DFT results

Ag1 Ti3 in #223 was studied in r²SCAN, where its states at the Fermi level per eV per atom of its element (Ti 3d) equals 1.21 and its states at the Fermi level per eV per atom of its element (Ag 4d) equals 0.11.
Within r²SCAN, B2 Co1 N2 Rh1 Y2 in #115 is found to have a states at the Fermi level of 0.20 per eV per atom.
Within r²SCAN, MgPdSn in P-62m is found to have an energy of formation of -0.52 eV per atom.
Cu1 Zn5 in #38 was studied in r²SCAN, where its field gradient Vzz (Cu) equals -1.14 ×10²¹ V/m², its field gradient's asymmetry (Cu) equals 0.11, its quadrupole coupling size (Cu) equals 6.06 MHz and its highest NQR line (Cu) equals 3.04 MHz.
Cd2 Na1 O6 Os1 in #14 was studied in r²SCAN, where its energy above hull equals 39 meV/atom, its cohesive energy equals 4.11 eV/atom, its density equals 7.13 g/cm³ and its formation energy with spin-orbit coupling equals -1.275 eV/atom.
Within r²SCAN+rVV10, Ac1 La1 Na2 Se4 in #10 is found to have a mean Bader charge (Na) of 0.86 e, a mean Bader charge (La) of 1.85 e, a mean Bader charge (Ac) of 1.98 e and a mean Bader charge (Se) of -1.39 e.
Rh1 Ta6 W1 in #139 was studied in r²SCAN (remark: metallic, and in good metals electrons carry most of the heat), where its bulk over shear modulus equals 2.39, its longitudinal sound speed equals 4.64 km/s, its transverse sound speed equals 2.40 km/s, its mean sound speed equals 2.69 km/s, its Debye temperature equals 311 K and its minimum lattice thermal conductivity equals 0.79 W/(m K).
Within r²SCAN+rVV10, K6GeBr8 in R-3 is found to have a field gradient Vzz (K) of -0.65 ×10²¹ V/m², a field gradient's asymmetry (K) of 0.82, a quadrupole coupling size (K) of 0.952 MHz, a highest NQR line (K) of 0.527 MHz, a field gradient Vzz (Ge) of 0.20 ×10²¹ V/m² and a field gradient's asymmetry (Ge) of 0.00.
Within r²SCAN, Ga1 In1 Pd14 in #123 is found to have an electrons per atom (filled shells, Ga 4s) of 1.2, a band centre from the Fermi level (filled shells, Ga 4s) of -6.85 eV, an electrons per atom (filled shells, Ga 4p) of 2.0 and a band centre from the Fermi level (filled shells, Ga 4p) of -3.85 eV.
Within r²SCAN, La1 Mg10 Pd2 in #69 is found to have a states at the Fermi level of 0.49 per eV per atom.
Within r²SCAN+rVV10 shifted to the HSE06 gap, γ-Hf(H2PO4)(PO4)·2H2O is found to have an onset of direct absorption at 1 per μm of 7.45 eV, a theoretical onset above band gap of 0.13 eV, an onset of direct absorption at 10 per μm of 7.60 eV, a direct absorption at 589 nm of 0.00 per μm and an efficiency of an ideal solar cell 0.5 μm thick by direct absorption of 0.0 %.
Be1 N4 P2 in #148 was studied in r²SCAN, where its elastic constant (C11) equals 447 GPa, its elastic constant (C12) equals 169 GPa, its elastic constant (C13) equals 87.5 GPa, its elastic constant (C33) equals 558 GPa, its elastic constant (C44) equals 128 GPa and its elastic constant (C14) equals 0.9 GPa.
ScSe in P-6m2 was studied in r²SCAN, where its field gradient Vzz (Sc) equals -1.02 ×10²¹ V/m², its field gradient's asymmetry (Sc) equals 0.00, its quadrupole coupling size (Sc) equals 5.43 MHz, its highest NQR line (Sc) equals 1.16 MHz, its field gradient Vzz (Se) equals 2.55 ×10²¹ V/m² and its field gradient's asymmetry (Se) equals 0.00.
Within r²SCAN+rVV10, Fe1 Pu1 Rb1 S3 in #11 is found to have a field gradient Vzz (Rb) of -2.99 ×10²¹ V/m², a field gradient's asymmetry (Rb) of 0.43, a quadrupole coupling size (Rb) of 9.65 MHz, a highest NQR line (Rb) of 4.97 MHz, a field gradient Vzz (Fe) of -6.64 ×10²¹ V/m² and a field gradient's asymmetry (Fe) of 0.52.
Within r²SCAN+rVV10, C7H2Ag2O6 in #15 is found to have an elastic constant (C11) of 52.8 GPa, an elastic constant (C12) of 47.3 GPa, an elastic constant (C13) of 47.8 GPa, an elastic constant (C22) of 116 GPa, an elastic constant (C23) of 43.1 GPa and an elastic constant (C33) of 59.2 GPa.
B1 Sb3 Zr5 in #193 was studied in r²SCAN, where its field gradient Vzz (B) equals 0.57 ×10²¹ V/m², its field gradient's asymmetry (B) equals 0.00, its quadrupole coupling size (B) equals 0.564 MHz, its highest NQR line (B) equals 0.282 MHz, its field gradient Vzz (Sb) equals -13.1 ×10²¹ V/m² and its field gradient's asymmetry (Sb) equals 0.74.